DFT results

Co4Rh5Zn (P4/mmm), -1% uniaxial strain along [100] by DFT (PBEsol) => c lattice constant 17.82 Å, ρ_calc 11.08 g cm⁻³, ⟨dNN⟩ 2.541 Å, smallest first-neighbour distance of cobalt 2.518 Å, longest Co bond length in the first coordination shell 2.632 Å, mean strain normal to the load axis 0.254 %
CH4N2Se (No. 18), at 1 GPa by HSE06+D3 => c lattice constant 5.638 Å, ρ_calc 2.331 g cm⁻³, ⟨dNN⟩ 1.158 Å, smallest first-neighbour distance of hydrogen 1.014 Å, longest H bond length in the first coordination shell 1.017 Å
Ba2LaTaO6 (R-3), -0.5% biaxial strain in the (11-20) plane by HSE06 hybrid DFT => c lattice constant 14.72 Å, ρ_calc 7.165 g cm⁻³, ⟨dNN⟩ 2.175 Å
potassium uranate (K2UO4) (No. 139), +1% biaxial strain in the (100) plane by r2SCAN meta-GGA => c lattice constant 13.33 Å, ρ_calc 4.994 g cm⁻³, ⟨dNN⟩ 2.229 Å, smallest first-neighbour distance of oxygen 1.928 Å, longest O bond length in the first coordination shell 2.192 Å, out-of-plane strain normal to (100) -0.324 % [expt.: unstrained K2UO4 (α, I4/mmm): a = 4.335, c = 13.13 Å]